DFT results

With PBEsol, we obtain for AsLaRh (I4_1md, no. 109) (-2.25% biaxial strain in (001), no Poisson relaxation) a calculated band gap of 0.00 eV.
Calculations on Ge2S3Se (Pm, no. 6) with HSE06 yield a calculated band gap of 0.82 eV.
Calculations on K4CdN2 (R-3m) with HSE06 yield a calculated band gap of 1.12 eV.
With HSEsol, we obtain for Pd3Pt6Sc2Y (C2/m, no. 12) a calculated band gap of 0.00 eV.